Crystal, Symmetry, Case, Theory, Remark, Result
"α-quartz SiO₂(0001) with an initial geminal silanol density of 9.7 OH nm⁻², following HF adsorption at 1.4 nm⁻²", -, 1.44 nm² cell, r2SCAN+rVV10, -, shift of the vacuum level from the unmodified surface (against the potential deep in the slab) -0.34 eV
monoclinic InGaZnO₄, P2/m, "Al_Ga-V_Zn associate, Ga and Zn ordered in rows, charge -2", DFT (r2SCAN), such values missed their lab check, "initial-state O 1s binding-energy shift from the perfect crystal (one atom 1.1 Å from the defect's centre) -1.81 eV; initial-state O 1s binding-energy shift from the perfect crystal (mean over 2 atoms 2.5 Å from the defect's centre) -0.80 eV; initial-state O 1s binding-energy shift from the perfect crystal (one atom 2.6 Å from the defect's centre) -1.37 eV; initial-state O 1s binding-energy shift from the perfect crystal (one atom 2.7 Å from the defect's centre, the lower in value of 2 sorts there) -1.43 eV; initial-state O 1s binding-energy shift from the perfect crystal (one atom 2.7 Å from the defect's centre, the higher in value of 2 sorts there) -0.76 eV; initial-state O 1s binding-energy shift from the perfect crystal (one atom 3.1 Å from the defect's centre) -1.17 eV"